Computed values

## HfSi/InGaAs₂(110) stack
r2SCAN results
interfacial energy per unit area (γ_int): 1.00 J/m2

## Cr/ZnSe(110) stack
r2SCAN results
interfacial energy per unit area (γ_int): 1.57 J/m2

## Sc/InP(110) stack
r2SCAN results
interfacial energy per unit area (γ_int): -3.32 J/m2

## Ru/InAlAs₂(110) stack
r2SCAN results
interfacial energy per unit area (γ_int): 1.10 J/m2